Computed values

Compound  Symmetry  Method  Result
MgRh2Sn2  #127  r2SCAN  states at the Fermi level per eV per atom of its element (Rh 4d) 0.27; states at the Fermi level per eV per atom of its element (Sn 5s) 0.033; states at the Fermi level per eV per atom of its element (Sn 5p) 0.21
silicon telluride  #162  r²SCAN+rVV10  resistivity times mean free path along worst axis 49.9 ×10⁻¹⁶ Ω m²